Computed values

Formula, Theory, Remark, Static dielectric constant
amorphous Zr80Hf20 oxide, r2SCAN, a learned potential made the glass, 22.8
amorphous 23.5In2O3·43.2SnO2·33.3ZnO, r2SCAN, a learned potential made the glass, 14.9